Ga diffusion along the Σ7 (321)[-111] symmetric tilt grain boundary in fcc Al was studied in RPBE (remark: the same calculation in r2SCAN missed its lab check; may depend on the cell's width), where its activation energy for migration of the Ga interstitial or interstitialcy along [-111] equals 0.69 eV and its activation energy for migration of the Ga interstitial or interstitialcy along [1-45] equals 0.69 eV.